TiN(111), with a full layer of NH in the places of the next N versus methylated amorphous SiO2 (a model of SiOCH), with 2.8 Si-CH3 and 1.4 OH per nm², initial uptake of bis(ethylcyclopentadienyl)ruthenium with no inhibitor, P$_{prec}$ = 10 Pa | transition-state theory on rev-vdW-DF2//r2SCAN+rVV10 (no better than guessing on published processes) (remark: this method missed its lab check on sticking probabilities; first steps on ideal surfaces, not a film's selectivity; one patch of a glass that a learned potential made; the limits are for a further step that takes 1 s or no time; the slab may have a lower form; this approach missed its lab check on selectivity; uptake on NH-covered TiN may be too low; uptake on SiOCH may be too high) | lower limit of log10 of the uptake rate on NH-covered TiN over that on SiOCH (150 °C): -11.0 | upper limit of log10 of the uptake rate on NH-covered TiN over that on SiOCH (150 °C): -8.1